Simulation summary

compound; theory; result
Pm-3m Fe4N(100) on I-42d CuAlTe2(001); r2SCAN+rVV10; "minimum atom–atom distance between film and substrate 2.45 Å; interface dipole Δ -1.33 eV"
I-42d CuGaS2(101) on P21 HfZrO4(102) [ferroelectric hafnia (210)]; r2SCAN+rVV10 with HSE06 band edges; "valence band offset Ev(CuGaS2) − Ev(HfZrO4) 3.11 eV; conduction band offset Ec(CuGaS2) − Ec(HfZrO4) -0.426 eV"
Pm-3m VTc(100) on I4/mmm SnF4(001); r2SCAN+rVV10; "minimum atom–atom distance between film and substrate 1.88 Å; interface dipole Δ -2.65 eV"
ZnF2(100) with a Cu(001) overlayer; r2SCAN+rVV10; equilibrium interface separation deq 1.86 Å